First-principles data

Calculations on a Si dangling bond back-bonded to three Si atoms near the SiO2/Si(001) interface (model 3) (0.8 Å into the Si from interface 2, total charge 0, reaction: Si• + HCl → Si-Cl + H) with LC-ωPBE (remark: one path at one site in one model; the released atom ends up bonded, not free; may include a change elsewhere in the stack; not checked against measurements) yield a reverse barrier of 1.06 eV. With LAK on r²SCAN geometries, we obtain for an O atom (bonded to 1 Ga and 3 Zn; 3.65 Å from the defect) at an O vacancy (charge 0; the missing O was bonded to 4 Zn; nearest metals Zn at 1.6 Å, Zn at 1.7 Å, Zn at 1.9 Å, Zn at 2.4 Å and Zn at 3.1 Å) in amorphous Ga-Zn-O with Ga:Zn = 1:5 (remark: such values missed their lab check; a learned potential made the glass) a ¹⁷O C_Q of 2.49 MHz. Calculations on CH3OH* dissociation to CH2OH* + H* on CO/Mo(110) with 12.5 CO species/nm² (1.12 nm² of surface per periodic cell) with optB88-vdW//rev-vdW-DF2 (remark: not checked against measurements) yield a surface reaction energy ΔE, each adsorbate in its own cell of 0.64 eV. Calculations on the reaction Ni(CH2CHCH)(Cp)* → Ni(Cp)* + CH2CHCH* on Al-terminated Ni2Al3(10-11) with harmonic transition-state theory on r²SCAN+rVV10//rev-vdW-DF2 (remark: the same calculation in rev-vdW-DF2 missed its lab check on barriers) yield a decadic logarithm of the forward rate coefficient in s⁻¹ at 200 °C of 11.4, a decadic logarithm of the forward rate coefficient in s⁻¹ at 300 °C of 11.7, a decadic logarithm of the forward rate coefficient in s⁻¹ at 400 °C of 11.8 and a lg(k_rev/s⁻¹) at 300 °C, site-normalised, unit coverages of 1.6. Calculations on Ta replacing Hf complexed with Y replacing Hf in HfO2 (hafnium(IV) oxide) (space group Pca21) (charge -1, spin 1/2, about C1 symmetry, nucleus: Hf with 7 O at 2.03 to 2.24 Å, 3.39 Å from the atom with the most spin) with r²SCAN on HSE06 geometries (remark: the electron may be partly the host's own) yield a net spin within the atom's Voronoi cell of 0.009 electrons. Calculations on Zn migration by the interstitial mechanism in MoN (space group Pnma) (axes b < c < a) with RPBE on r²SCAN geometries (remark: not checked against measurements; the perfect host can distort, which makes this less sure) yield a migration energy along [010] of 1.75 eV, an in-plane migration barrier, (100) plane of 1.82 eV, a migration barrier in all three dimensions of 2.55 eV and a dissolution energy of Zn at the rate-limiting saddle point (reference: bulk zinc) of 8.79 eV. With HSE06 hybrid DFT, we obtain for Co on In's site in bixbyite In2O3 (space group Ia-3) (charge -1, spin 3/2, on the In site with 6 O at a mean 2.19 Å, about C2 symmetry, nucleus: In with 6 O at 2.11 to 2.25 Å, 3.83 Å from the atom with the most spin, mean of 2 alike) a quadrupolar coupling constant CQ of ¹¹⁵In of 132 MHz, an asymmetry parameter of the electric-field-gradient (EFG) tensor of 0.73, a net spin within the atom's Voronoi cell of 0.002 electrons, a site-projected net spin of s character (PAW sphere) of 0.001 electrons and a Np↑ − Np↓ in the atom's PAW sphere of 0.001 electrons. Calculations on N on O's site next to W on Hf's site in HfZrO4 (space group Pc) (polar orthorhombic phase, Hf and Zr in alternate (001) planes, charge -1, spin 1, on the O site with 2 Hf and 2 Zr at a mean 2.19 Å, about C1 symmetry, nucleus: N with 1 W at 2.05 Å, 2 Zr at 2.09 to 2.18 Å and 1 Hf at 2.19 Å, part of the defect, 2.05 Å from the atom with the most spin) with HSE06 hybrid DFT yield a Np↑ − Np↓ in the atom's PAW sphere of 0.019 electrons. Calculations on Sc–O bond rupture upon OH⁻ attack on the Sc-silicate model compound Sc(OH)2(H2O)-OSi(OH)3 in aqueous media (explicit solvation by 3 extra waters, 1 molar etchant, hydrolytic mechanism) with LC-ωPBE-D3(BJ)/SMD//B3LYP-D4 (remark: this method missed its lab check; the metal has fewer neighbors than in many solids, so may react far more easily than its film; the metal may hold too few waters; ωB97M-V's barriers on metals are below measured ones; forms with a further bridge, which can be much lower, were left out) yield a free energy of activation ΔG_act (25 °C, max. rise from reactants or any prior minimum) of 40.5 kJ mol⁻¹ and a log10 of the pseudo-first-order Eyring rate constant per bond in s⁻¹ at 25 °C and 1 mol/L etchant of 5.7. With r²SCAN+rVV10, we obtain for monoclinic P21/c Hf0.75Zr0.25O2 with 6.25% cation-site Gd doping and 1.56% of O sites vacant for charge compensation (0 GPa, Hf23Zr7Gd2O63 quasirandom supercell, single configuration) (remark: not checked against measurements) an average high-frequency dielectric constant ε∞ of 4.58. With binary-encounter-Bethe (BEB) theory on G0W0 levels//ωB97X-D3(BJ), we obtain for gaseous GeN (name: germanium mononitride) (remark: not checked against measurements) an electron energy at the ionization cross section maximum of 63 eV. Calculations on the band of the rock of CH3 bonded to Si (the 3rd highest in wavenumber of 3 such; one mode per cell) at the reacting site before the step SiMe3* → SiMe2* + Me* (earlier: SiMe3(NMe2) dissociates at its bond to NMe2) on bare Ir(111) (1.0 nm² cell) with rev-vdW-DF2 (remark: such values missed their lab check in r2SCAN+rVV10) yield a harm. freq. of 654 cm⁻¹.